1. 2D heterojunction of monolayer SnS<sub>2</sub> and polar α-In<sub>2</sub>Se<sub>3</sub>-structured monolayer Ga<sub>2</sub>S<sub>3</sub>, commensurate 1×1/1×1 heterobilayer, strain applied to the polar layer, whose dipole points at SnS<sub>2</sub> on its 4-fold coordinated face: HSE06-D3(BJ) on r²SCAN+rVV10 geometries (remark: not checked against measurements) electrostatic potential offset of the upper vacuum from the lower vacuum 1.578 V